Calculated properties

When MoO3 (α) is measured, the band gap is 3.0 eV (approximate, reported values vary from 2.7 to 3.2 eV). With hybrid DFT (HSE06), we obtain for hexagonal molybdic oxide (MoO₃) (space group P6/mmm, #191) a computed bandgap of 0.9 eV.